Simulation summary

GGA-PBE run on HfW3Al2C2 (P3m1, no. 156), point defect Hf_{W}⁰ (site 3 of 3), 32-atom cell, chemical potentials of the pure elements (remark: doubtful: it includes the strain energy of another functional's geometry) finished: formation enthalpy = -1.56 eV
GGA-PBE run on ordered Ga0.5Al0.5Ni (Fm-3m, no. 225), point defect V_{Ga}⁰, 32-atom cell, chemical potentials of the pure elements finished: formation enthalpy = 1.73 eV
MACE-MPA-0 (machine-learned potential) run on BiInSe3, point defect V_{Se}⁰ (next to 1 Bi and 2 In) in a sheet, 20-atom cell, chemical potentials of the pure elements finished: formation enthalpy = 1.50 eV
GGA-PBEsol run on ScRuP (P-62m, no. 189), point defect V_{Sc}⁰, 27-atom cell, chemical potentials of the pure elements finished: formation enthalpy = 3.92 eV
GGA-PBEsol run on BaHfSbBi (R3m, no. 160), point defect V_{Sb}⁰, 28-atom cell, chemical potentials of the pure elements (remark: doubtful: it includes the strain energy of another functional's geometry) finished: formation enthalpy = 3.20 eV
DFT-LDA run on ordered Sc0.5In0.5N (P-1, no. 2), point defect V_{N}⁰ (next to 4 In and 2 Sc), 24-atom cell, chemical potentials of the pure elements (remark: doubtful: it includes the strain energy of another functional's geometry) finished: formation enthalpy = 2.23 eV
GGA-PBE run on Y2O3 (R-3c), neutral Li interstitial, 30-atom cell, Y-rich (remark: doubtful: it includes the strain energy of another functional's geometry) finished: formation enthalpy = 2.20 eV
GGA-PBEsol run on Si2C3 (I-4m2), neutral C vacancy (site 4 of 4), 50-atom cell, C-rich finished: formation enthalpy = 3.22 eV
r²SCAN run on zirconium silicon sulfide (ZrSiS) (P4/nmm, no. 129), point defect V_{S}⁰, 24-atom cell, chemical potentials of the pure elements finished: formation enthalpy = 3.79 eV
GGA-PBEsol run on ordered InP0.5Sb0.5 (P3m1, no. 156), point defect Sb_{In}⁰ (next to 3 P and 1 Sb), 36-atom cell, chemical potentials of the pure elements finished: formation enthalpy = 1.35 eV
PET-OMAD-S (machine-learned potential) run on SrNi2As2 (I4/mmm, no. 139), point defect V_{Sr}⁰, 25-atom cell, chemical potentials of the pure elements finished: formation enthalpy = 3.33 eV
rev-vdW-DF2 run on TiMoTe4 (P-6m2), neutral Te-on-Mo antisite, 24-atom cell, from the pure elements finished: formation enthalpy = 2.82 eV
GGA-PBEsol run on cubic lutetium dihydride, point defect C_{i}⁰, 24-atom cell, H-rich growth conditions finished: formation enthalpy = 1.55 eV
DFT-LDA run on manganese sulfide (MnS) (R-3m, no. 166), point defect V_{Mn}⁰, 28-atom cell, Mn-rich growth conditions (remark: doubtful: it includes the strain energy of another functional's geometry) finished: formation enthalpy = 1.05 eV
r²SCAN run on TiNbGe4 (F222, no. 22), point defect V_{Ge}⁰ (14-fold site), 36-atom cell, chemical potentials of the pure elements finished: formation enthalpy = 1.07 eV
rev-vdW-DF2 run on ordered W0.25Mo0.75Te2 (Imm2, no. 44), point defect V_{Te}⁰ (site 3 of 4), 24-atom cell, chemical potentials of the pure elements finished: formation enthalpy = 2.90 eV
r²SCAN run on Mg2SSe (R-3m), neutral Mg vacancy, 28-atom cell, from the pure elements (remark: doubtful: it includes the strain energy of another functional's geometry) finished: formation enthalpy = 4.93 eV
GGA-PBE run on LaMn2Si2 (I4/mmm), neutral Si-on-Mn antisite, 25-atom cell, from the pure elements finished: formation enthalpy = 0.56 eV
PBE+rVV10L run on gamma′-WCo3, point defect B_{i}⁰, 32-atom cell, chemical potentials of the pure elements (remark: doubtful: it includes the strain energy of another functional's geometry) finished: formation enthalpy = -0.07 eV
PET-MAD-S 1.6 (machine-learned potential) run on Si4C3Ge (Amm2), neutral Ge interstitial, 48-atom cell, from the pure elements finished: formation enthalpy = 5.89 eV
GGA-PBEsol run on copper aluminum ditelluride (CuAlTe2) (P-3m1, no. 164), point defect Cu_{Te}⁰, 36-atom cell, chemical potentials of the pure elements finished: formation enthalpy = 0.72 eV
PET-OMAD-S (machine-learned potential) run on TaNb2C3 (I4/mmm, no. 139), point defect V_{C}⁰ (next to 2 Nb and 4 Ta), 30-atom cell, chemical potentials of the pure elements finished: formation enthalpy = 0.29 eV
GGA-PBEsol run on Pt2Ni2GeSi3 (Pm, no. 6), point defect V_{Si}⁰ (next to 2 Ni, 4 Pt and 2 Si), 32-atom cell, chemical potentials of the pure elements finished: formation enthalpy = 1.97 eV
SevenNet-0 (machine-learned potential) run on ScGaAl2O6 (R3, no. 146), point defect V_{Ga}⁰, 40-atom cell, chemical potentials of the pure elements finished: formation enthalpy = 8.04 eV